Simulation summary

crystal & space group & functional & remark & enthalpy of mixing ΔH$_{mix}$ from the P4mm end members Hg$_2$Mg$_2$S$_3$Te and Sn$_2$Mg$_2$S$_3$Te [meV/atom] \\
\hline
SnHgMg$_2$S$_3$Te & Imm2, orthorhombic & PBEsol & doubtful: the cell and its end members may not have kept one structure & 2.564 \\